Al(CH₃)₂ on Al/Ni-terminated NiAl(110) with 2.4 dmap nm⁻² preadsorbed, 1.64 nm² cell, dmap: 1-dimethylamino-2-propoxide | rev-vdW-DF2 (remark: the layer rearranges into a higher form than its reference, and a lower one may exist; the layer has a lower arrangement that the search missed) | shortest bond from adsorbate Al to surface Ni: 2.47 Å | shortest bond from adsorbate Al to surface Al: 3.00 Å | longest Al-C bond length within the adsorbate: 2.01 Å | longest C-H bond length within the adsorbate: 1.11 Å